## Bi-doped SiGe (F-43m, 8.7×10²⁰ cm⁻³, 3.7% of Si sites substituted), ordered alloy, periodic array of neutral dopants, at the undoped r2SCAN lattice
r2SCAN results
remark: the same calculation in HSE06 missed its lab check
relative SOC correction to m_opt for the undoped host with rigid bands at the same electron concentration n: 0.0 %

## arsenic-doped germanium (Fd-3m) with a substitutional dopant concentration of 8.1×10²⁰ cm⁻³ (1.85 at.%), periodic array of neutral dopants, at the undoped r2SCAN lattice, conduction band edge taken at L
r2SCAN results
remark: the same calculation in HSE06 missed its lab check
relative SOC correction to m_opt for the undoped host with rigid bands at the same electron concentration n: 0.0 %